WC predicts that PdAuGa2 (P4/mmm) has an average volume per atom of 15.5 Å³ per atom.

SCAN predicts that Sc5InTe4 (I4/m) (under 0.5 GPa pressure) has a DOS within ~0.2 eV of E_F of 0.483 states/eV per atom.

DFT-HSE06 predicts that RbKAuP (P2_1/m) has a calculated min. direct gap of 1.506 eV.

HSEsol predicts that C4H12Br4FeAs (F-43m) (at 1 GPa) has a calculated energy gap of 3.06 eV.

DFT-HSE06 gives BaSr3Zr4O12 (P-42m) (+1% biaxial strain in the (001) plane, other dimensions held) a calculated energy gap of 5.00 eV.

AM05 predicts that Hf2Cu2PbSiAs2 (P-4m2) has an E_form of -0.34 eV atom⁻¹.

DFT-PBEsol gives SnSb3 (R-3m) an average volume per atom of 28.8 Å³ per atom.

DFT-r2SCAN predicts that Nb2RuIrO8 (Imm2) (+0.5% biaxial strain in the (001) plane) has a lattice constant a of 6.821 Å, a cell length b of 6.830 Å, a cell parameter along the c axis of 5.851 Å, a calculated density of 7.396 g/cm³, a nearest-neighbor distance averaged over all atoms of 1.973 Å and a minimum first-shell distance around Nb of 1.915 Å.

DFT-r2SCAN predicts that Zr3TiC2Sn2 (P3m1) (+3.6% strain along [11-20], no Poisson relaxation) has a DOS within ~0.2 eV of E_F of 0.418 states/eV per atom, an elastic strain energy of 15.61 meV/atom and a stress along the uniaxial loading direction (positive for tension) of 7.810 GPa.

DFT-PBEsol gives Ru3GaGe2 (P6/mmm) an incompressibility of 185 GPa.

MACE-MPA-0 (machine-learned potential) gives Hf2AlO (P6_3/mmc) a lowest optical phonon frequency at Γ (imaginary shown as negative) of 55.62 cm^-1.

DFT-r2SCAN gives FeRuN4 (P21212) a lattice constant a of 3.936 Å, a cell length b of 4.758 Å, a cell parameter along the c axis of 5.313 Å, a calculated density of 7.106 g/cm³ and a nearest-neighbor distance averaged over all atoms of 1.550 Å.

rVV10 gives W2VSe4Te2 (P3m1) (-1% biaxial strain in the (0001) plane) a lattice constant a of 3.390 Å, a cell parameter along the c axis of 20.88 Å, a calculated density of 7.908 g/cm³, a nearest-neighbor distance averaged over all atoms of 2.619 Å, a minimum first-shell distance around V of 2.693 Å and a maximum first-shell bond length around vanadium of 2.696 Å.

DFT-r2SCAN predicts that Ti3Ru2Pt (P4/mmm) has an average volume per atom of 14.9 Å³ per atom.

MACE-MPA-0 (machine-learned potential) predicts that In3Sn (P63/mmc) has a shear modulus (VRH average) of 1.63 GPa, a Hill-averaged Young's modulus of 4.82 GPa, an elastic stiffness constant C11 of 34.93 GPa, an elastic stiffness constant C12 of 33.24 GPa, an elastic stiffness constant C13 of 25.91 GPa and an elastic stiffness constant C33 of 47.36 GPa.

DFT-PBEsol predicts that Co6Li2CdSi3 (Cmmm) (remark: without LO-TO splitting) has a highest optical phonon frequency at Γ of 453 cm^-1.